Calculated properties

Compound; Space group; System; Functional; Remark; Result
HfMn6Sn6; No. 191; dilute Cu impurity; r2SCAN; it replaces Mn; "enthalpy of solution at saturation 0.41 eV; solute-induced volume change -3.3 Å³ per solute atom"
T1-pentamolybdenum trisilicide; -; dilute Mg impurity; r2SCAN; it replaces Mo; "enthalpy of solution at saturation 0.66 eV; solute-induced volume change 2.3 Å³ per solute atom"
SnGe3; P-4m2; dilute Si solute; r2SCAN; it replaces Sn; "enthalpy of solution at saturation -0.04 eV; solute-induced volume change -16.1 Å³ per solute atom"
B2 TiRe; -; dilute Sn impurity; r2SCAN; it replaces Re; "enthalpy of solution at saturation -0.14 eV; solute-induced volume change 7.0 Å³ per solute atom"
chromium aluminum carbide MAX phase; No. 194; dilute Rh impurity; r2SCAN; it replaces Al; "enthalpy of solution at saturation 1.62 eV; solute-induced volume change 1.0 Å³ per solute atom; impurity moment μ_imp 0.2 μ_B"
beta-ZrSi; Cmcm; dilute As solute; r2SCAN; it replaces Si; "enthalpy of solution at saturation 1.04 eV; solute-induced volume change 1.6 Å³ per solute atom"
SrNiGe3; I4mm; dilute B solute on Ge's site; r2SCAN; -; "enthalpy of solution at saturation 2.07 eV; solute-induced volume change -13.1 Å³ per solute atom"
Cr2As; No. 189; dilute Fe impurity; r2SCAN; it replaces Cr; "enthalpy of solution at saturation 0.32 eV; solute-induced volume change -1.2 Å³ per solute atom; impurity moment μ_imp -2.5 μ_B"
TiCoAs; No. 62; dilute Se impurity; r2SCAN; it replaces As; "enthalpy of solution at saturation 0.93 eV; solute-induced volume change 0.0 Å³ per solute atom"
C40 niobium disilicide; No. 180; dilute point defect B_Si; r2SCAN; -; "enthalpy of solution at saturation 2.00 eV; solute-induced volume change -5.6 Å³ per solute atom"
hexagonal pentatitanium trisilicide; -; dilute Sb impurity; r2SCAN; it replaces Si; "enthalpy of solution at saturation 0.50 eV; solute-induced volume change 8.8 Å³ per solute atom"
Y8CoIn3; No. 186; dilute Cu impurity; r2SCAN; it replaces Co; "enthalpy of solution at saturation 0.05 eV; solute-induced volume change 5.0 Å³ per solute atom"
TiRu3O8; Immm; dilute Ag solute; r2SCAN; it replaces Ti; "enthalpy of solution at saturation 1.93 eV; solute-induced volume change 6.2 Å³ per solute atom; impurity moment μ_imp 0.3 μ_B"
ε-diiron nitride; -; dilute Cu impurity; r2SCAN; it replaces Fe; "enthalpy of solution at saturation 0.68 eV; solute-induced volume change 2.7 Å³ per solute atom"
stannite Cu2HgSnSe4; I-42m; dilute Mn solute; r2SCAN; it replaces Hg; "enthalpy of solution at saturation 0.12 eV; solute-induced volume change -7.8 Å³ per solute atom; impurity moment μ_imp 4.3 μ_B"
V5Ge3; I4/mcm; dilute As solute; r2SCAN; it replaces Ge; "enthalpy of solution at saturation 0.04 eV; solute-induced volume change -0.6 Å³ per solute atom"
MAX-phase Ti2AlN; -; dilute Sn impurity; r2SCAN; it replaces Al; "enthalpy of solution at saturation -0.29 eV; solute-induced volume change 3.3 Å³ per solute atom"
NiPdSi2; No. 11; dilute Ga impurity; r2SCAN; it replaces Si; "enthalpy of solution at saturation 0.11 eV; solute-induced volume change 1.6 Å³ per solute atom"
SrCuBi; No. 194; dilute La impurity; r2SCAN+rVV10; it replaces Sr; "enthalpy of solution at saturation 0.89 eV; solute-induced volume change -5.2 Å³ per solute atom"
ordered NiGe0.75Si0.25; No. 11; dilute Rh impurity; r2SCAN; it replaces Ni; "enthalpy of solution at saturation -0.08 eV; solute-induced volume change 3.8 Å³ per solute atom"
Ti3SiN2; No. 194; dilute point defect O_N; r2SCAN; -; "enthalpy of solution at saturation 0.46 eV; solute-induced volume change 1.2 Å³ per solute atom"
1T-titanium ditelluride; -; dilute Si impurity; r2SCAN+rVV10; it replaces Ti; "enthalpy of solution at saturation 0.70 eV; solute-induced volume change 5.9 Å³ per solute atom"
Zr3RuO; No. 63; dilute Zn impurity; r2SCAN; it replaces Ru; "enthalpy of solution at saturation -0.07 eV; solute-induced volume change 0.4 Å³ per solute atom"
TaW7; No. 123; dilute Ga impurity; r2SCAN; it replaces W; "enthalpy of solution at saturation 1.07 eV; solute-induced volume change -1.1 Å³ per solute atom"